Computed values

| Compound | Symmetry | Case | Method | Remark | Result |
|---|---|---|---|---|---|
| AgVF6 | P42/mcm, tetragonal | neutral antisite vanadium on the Ag sublattice, 32-atom host supercell, chemical potentials taken from the elemental phases | r2SCAN | - | E_f -4.67 eV |
| TiMoSeTe3 | C2/m, monoclinic | two-dimensional (2D) nanosheet, 2-layer | rVV10 | - | mean density of states in a window of roughly ±0.2 eV centred on EF 0.748 states/eV per atom |
| Ta2Nb3C2N3 | P3m1, trigonal | Se incorporated on the C sublattice (Se_C) (next to 6 Ta), 1 in every 8 substituted | r2SCAN+SOC | - | mean density of states in a window of roughly ±0.4 eV centred on EF 0.389 states/eV per atom |
| Ag2AlF5 (100) | Immm, orthorhombic | 9.2 Å thick layer | HSE06 | - | surface energy γ 0.47 J m⁻² |
| Pd11SiIn4 | Immm, orthorhombic | mid pair | MACE-MPA-0 (machine-learned potential) | - | pair interaction energy (negative = attractive) -0.497 eV |
| Ta12FeOsRu2 | Cm, monoclinic | - | MACE-MPA-0 (machine-learned potential) | - | isotropic shear modulus μ (Hill approximation) 78.92 GPa; Hill-averaged Young's modulus 214.4 GPa; highest zone-center phonon frequency of the computed cell 188.1 1/cm; energy relative to the composition-weighted average of Ta6FeRu and Ta6OsRu in their C2/m forms -1.121 meV/atom; Poisson's ratio (Voigt–Reuss–Hill average) 0.358; longitudinal acoustic velocity (polycrystalline average) 4.705 km s⁻¹ |
| Ca3Pd4Sn2 | C2/m | - | HSE06 | doubtful: it includes the strain energy of another functional's geometry | E_form -0.87 eV/atom |
| Co7Ag | P1, triclinic | Au incorporated on the Ag sublattice (Au_Ag), 1 in every 4 substituted | r2SCAN | - | substitution energy E_sub -0.58 eV |
| NbW3Mo2 (110) | P4/mmm, tetragonal | 8.9 Å thick layer | HSE06 | doubtful: it includes the strain energy of another functional's geometry | surface energy γ 3.38 J m⁻² |
| LaRh3Ga2 | P6/mmm, hexagonal | - | LDA | - | mean density of states in a window of roughly ±0.4 eV centred on EF 0.516 states/eV per atom |
| Hg3Zn5S4Te4 | Pm, monoclinic | neutral Te vacancy (V_Te) (site 1 of 4), 32-atom simulation cell | LDA | - | calculated electronic gap between occupied and empty levels 0.000 eV |
| CuMoO4 | Cmcm, orthorhombic | neutral O self-interstitial (O_i), 36-atom simulation cell | HSE06 | doubtful | calculated max. energy gap near EF 3.370 eV |
| LaRuIrB2 (100) | I-4m2, tetragonal | 3.9 Å thick layer | r2SCAN+SOC | - | electron work function 4.65 eV |
| Y5Pt2Ag | I4/mcm, tetragonal | - | TASK | - | mean density of states in a window of roughly ±0.4 eV centred on EF 0.858 states/eV per atom |
| KPbIrH6 | P3m1, trigonal | - | r2SCAN | - | E_form -0.21 eV/atom |
| HfMo2O8 | P-3m1, trigonal | - | LAK | doubtful | effective mass of electrons 0.94 m0 |